Simulation summary

## bismuth phosphide BiP [P2$_{1}$/m, no. 11], at a pressure of 0.5 GPa
MACE-MPA-0 (machine-learned potential) results
remark: doubtful
enthalpy with the C2/m phase taken as zero: -43.73 meV atom⁻¹

## indium aluminum arsenide InAl$_{2}$As$_{3}$ [Cm, no. 8], ordered variant in Cm
HSE06 results
threshold energy for strong absorption (10 per micrometer): 3.059 eV
reflectance R at λ = 589 nm: 28.54 %
index of refraction n for 589 nm light: 3.293
589 nm extinction coefficient: 0.049
index of refraction n for 193 nm light: 1.891
193 nm extinction coefficient: 2.790

## hexagonal MnRb$_{2}$F$_{6}$, ferromagnetic (0001) sheets with alternating magnetization
GW (G0W0@HSE06) results
calculated smallest direct gap: 8.304 eV

## Pt4Cu2InGa [P4/mmm]
PBEsol results
D(E) averaged from about 0.4 eV below to about 0.4 eV above E$_{F}$: 0.292 states/eV per atom

## copper bismuth oxide CuBi$_{3}$O$_{6}$ [P2/m, no. 10]
HSE06 results
calculated smallest direct gap: 1.517 eV

## SiGe [P3m1]
PET-MAD-S 1.6 (machine-learned potential) results
atomic volume: 21.4 Å³/atom

## iron lithium zinc germanide Fe$_{8}$Li$_{3}$ZnGe$_{4}$ [I4/mmm, no. 139]
HSE06 results
remark: doubtful: the cell isn't fully relaxed
D(E) averaged from about 0.4 eV below to about 0.4 eV above E$_{F}$: 0.304 states/eV per atom
spin polarisation near the Fermi level: -11.01 %
maximum local spin moment: 3.280 μB

## cubic GaFeMn$_{2}$
PET-OMat-S (machine-learned potential) results
heat of formation: -0.08 eV atom⁻¹

## V2W3O12 [Pbcn]
r2SCAN+D3(BJ)-ATM results
magnetic moment per atom: 0.24 μB/atom

## SrCd5Bi4 [P-3m1], +1% uniaxial strain along [11-20]
PBEsol results
D(E) averaged from about 0.2 eV below to about 0.2 eV above E$_{F}$: 0.273 states/eV per atom
energy relative to the unstrained structure: 0.165 meV atom⁻¹
axial stress under uniaxial loading (tensile positive): 0.214 GPa

## ordered GaAs$_{0.875}$Sb$_{0.125}$ [I-42m, no. 121]
HSE06 results
calculated electronic band gap: 1.14 eV

## C$_{7}$H$_{5}$I$_{2}$NO$_{2}$ [P-1, no. 2]
rVV10 results
remark: doubtful
electron band mass: 6.38 m_e

## A15 CoV$_{3}$, biaxially strained by -1% in the (110) plane
r2SCAN+rVV10 results
atomic volume: 12.1 Å³/atom

## ordered Sn$_{0.5}$Ge$_{0.5}$O$_{2}$ [I-4, no. 82]
GW (G0W0@HSE06) results
calculated electronic band gap: 6.22 eV

## BaGe$_{2}$Te$_{3}$ [P-3m1, no. 164], in the BaSn$_{2}$Te$_{3}$ lattice
HSE06 results
calculated electronic band gap: 1.34 eV

## barium copper bismuth arsenide Ba$_{2}$Cu$_{2}$BiAs [Pmma, no. 51]
PET-MAD-S 1.6 (machine-learned potential) results
atomic volume: 28.0 Å³/atom